{"formula": "Ir2Cu3Al5", "sg": "C2/m, no. 12", "case": "Zn substitutional on Cu (Zn_Cu) (10-fold site), 1/12 substitution", "xc": "LDA", "density of states within about 0.4 eV of the Fermi energy [states/eV per atom]": 0.314}
{"formula": "NiAs-type AlP", "case": "C substitutional on P (C_P), 1/18 substitution", "xc": "HSE", "density of states within about 0.4 eV of the Fermi energy [states/eV per atom]": 0.181}
{"formula": "W3MoSe7Te", "sg": "Pm, no. 6", "case": "neutral antisite Te on the Se sublattice (Te_Se) (site 6 of 7), vs. pure elements, 24 atoms/cell", "xc": "r²SCAN+D3(BJ)-ATM", "E_form [eV]": 0.82}
{"formula": "Co2NiPd2Si10", "sg": "Immm", "xc": "revTPSS", "remark": "doubtful: it includes the strain energy of another functional's geometry", "E_mix (ref. Co2Ni3Si10 and Co2Pd3Si10, both Immm) [meV per atom]": 6.419}
{"formula": "Fe3PbGe2", "sg": "P6/mmm, no. 191", "xc": "PET-OMat-S (machine-learned potential)", "remark": "doubtful: the cell and its end members may not have kept one structure", "E_mix (ref. FeGe and FePb, both P6/mmm) [meV per atom]": 18.62}
{"formula": "ZrSnO4 (1 1 0)", "sg": "C2/c, no. 15", "case": "slab thickness = 9.2 Å", "xc": "HSE", "γ_surf [J/m²]": 1.27}
{"formula": "Ta5WAl2C4", "sg": "P-3m1, no. 164", "case": "neutral antisite W on the Ta sublattice (W_Ta) (site 3 of 3), vs. pure elements, 48 atoms/cell", "xc": "GGA-PBEsol", "E_form [eV]": 1.75}
{"formula": "Y3LuAs2SbBi", "sg": "Pm, no. 6", "xc": "PET-OMat-S (machine-learned potential)", "K0 [GPa]": 64}
{"formula": "CdZn2Te3", "sg": "Cmc21, no. 36", "xc": "PET-OMat-S (machine-learned potential)", "lowest optical-branch frequency at the BZ center (negative for an imaginary mode) [cm⁻¹]": 34.98}
{"formula": "kesterite Cu2ZnGeTe4", "case": "Cr substitutional on Cu (Cr_Cu) (site 2 of 2), 1/8 substitution", "xc": "GGA-PBEsol", "remark": "doubtful: the moment doesn't fit the electron count, so bands are partly filled on this k-mesh", "total magnetic moment per cell [μB]": 4.374, "maximum local spin moment [μB]": 3.652}
{"formula": "post-perovskite NaNiF3", "case": "neutral vacancy on the F sublattice (V_F) (site 2 of 2), vs. pure elements, 30 atoms/cell", "xc": "GGA-PBEsol", "remark": "not the ground state; doubtful: the cell isn't fully relaxed", "E_form [eV]": 4.01}
{"formula": "Rh3Sn4 (10-11)", "sg": "R-3m, no. 166", "case": "slab thickness = 10.5 Å", "xc": "r²SCAN+rVV10", "work function φ [eV]": 4.38}
{"formula": "Zr4NbCN4", "sg": "Cm, no. 8", "case": "neutral vacancy on the Zr sublattice (V_Zr) (site 1 of 4), cell size N_atoms = 30", "xc": "HSE", "density of states within about 0.4 eV of the Fermi energy [states/eV per atom]": 0.214}
{"formula": "Hf2ZrSiC4", "sg": "P3m1, no. 156", "case": "neutral antisite Hf on the Zr sublattice (Hf_Zr), vs. pure elements, 32 atoms/cell", "xc": "WC", "remark": "doubtful: it includes the strain energy of another functional's geometry", "E_form [eV]": -0.06}
{"formula": "Zr2O", "case": "film, in (010) orientation,, around 8 angstroms thick, outermost zirconium swapped out for titanium", "xc": "PBEsol+U", "net magnetic moment μ [μ_B/atom]": 0.44}
{"formula": "ordered InP0.75As0.25 (11-20)", "sg": "P3m1, no. 156", "case": "slab thickness = 6.3 Å", "xc": "GGA-PBEsol", "electron affinity [eV]": 4.28}
{"formula": "Na3TaS4 (1 0 0)", "sg": "I-42m, no. 121", "case": "slab thickness = 12.3 Å", "xc": "HISS", "ionization potential (IP) [eV]": 6.34}
{"formula": "Hf2S", "sg": "P63/mmc, no. 194", "xc": "HSE", "density of states within about 0.2 eV of the Fermi energy [states/eV per atom]": 0.282}
{"formula": "TiRuRhZn", "case": "film, in (110) orientation,, around 8 angstroms thick, outermost rhodium swapped out for palladium", "xc": "r²SCAN", "work function φ [eV]": 4.50}
{"formula": "MgZr2N", "sg": "R3m", "case": "neutral Mg vacancy, 28-atom cell", "xc": "GGA-PBEsol", "density of states within about 0.4 eV of the Fermi energy [states/eV per atom]": 0.712}
{"formula": "Rh2AgSe4", "sg": "I41/amd, no. 141", "case": "neutral native Rh interstitial (Rh_i), cell size N_atoms = 28", "xc": "HSE", "density of states within about 0.4 eV of the Fermi energy [states/eV per atom]": 0.257}
{"formula": "Ba2TiSnO6", "sg": "Fm-3m, no. 225", "case": "neutral Cu interstitial (Cu_i), cell size N_atoms = 30", "xc": "GGA-PBEsol", "remark": "doubtful: the moment doesn't fit the electron count, so bands are partly filled on this k-mesh", "total magnetic moment per cell [μB]": 0.782, "maximum local spin moment [μB]": 0.232}
{"formula": "Ta2VSi2", "sg": "P4/mbm, no. 127", "case": "Hf substitutional on vanadium (Hf_V), 1/6 substitution", "xc": "r²SCAN", "density of states within about 0.4 eV of the Fermi energy [states/eV per atom]": 0.563}
{"formula": "NbCo2Te3", "sg": "P21/m", "xc": "r²SCAN", "density of states within about 0.4 eV of the Fermi energy [states/eV per atom]": 0.458, "spin polarization around the Fermi energy [%]": -43.25, "maximum local spin moment [μB]": 1.637}